With HSE06 ΔSCF on r2SCAN+rVV10 geometries, we obtain for a surface Hf atom (bonded to 5 O, and to 2 Cl of the adsorbate; 0.8 Å below the adsorbate-free surface's top heavy atom) beside intact adsorbed Si2Cl6 on bare monoclinic HfO2(001) (coverage 0.95 per nm²) (remark: its lab check passed, but had no case like this; the surface is metastable, as it has a lower form; at best metastable, as a reacted form is lower; less sure for a transition metal in a compound) a binding energy offset of the hafnium 4f7/2 photoemission peak from the substrate's own peak of 0.16 eV.